First-principles data

According to r²SCAN, a (0 2 1)-oriented Co2NiPt surface (Cmcm, No. 63) has a surface energy of 2.35 J/m².